Simulation summary

compound	symmetry	system	theory	remark	defect formation enthalpy ΔHf [eV]
Nb2MoRu	P4/mmm, #123	point defect Ru_Mo^{0}, 32-site supercell, all Δμ = 0 relative to the elemental phases	DFT-HSE06	doubtful: it includes the strain energy of another functional's geometry	-0.17
Ru3PtGa4	R-3m, #166	point defect Va_Ru^{0} (14-fold site), 32-site supercell, all Δμ = 0 relative to the elemental phases	PET-MAD-S 1.6 (machine-learned potential)	-	0.44
TaPtTe5	P21/m	neutral Te vacancy (2-fold site), 28-atom cell, from the pure elements	r2SCAN+D3(BJ)	-	1.92
TaNbSn	I4mm, #107	point defect Nb_Ta^{0}, 27-site supercell, all Δμ = 0 relative to the elemental phases	AM05	doubtful: it includes the strain energy of another functional's geometry	-0.22
Cd6HgS6Se	R3m, #160	point defect Va_S^{0} (site 1 of 6), 42-site supercell, all Δμ = 0 relative to the elemental phases	DFT-PBEsol	-	1.71
In4PAs2Sb	I-4, #82	point defect As_Sb^{0}, 32-site supercell, all Δμ = 0 relative to the elemental phases	DFT-HSE06	doubtful: it includes the strain energy of another functional's geometry	-0.34
Ta2NbIn2S6	C2	neutral S interstitial, 33-atom cell, from the pure elements	DFT-r2SCAN	-	0.42
ordered Sn0.2Si0.8	Cm, #8	point defect Si_i^{0}, 30-atom host supercell, Sn-rich regime	vdW-DF3-opt1	doubtful: it includes the strain energy of another functional's geometry	2.71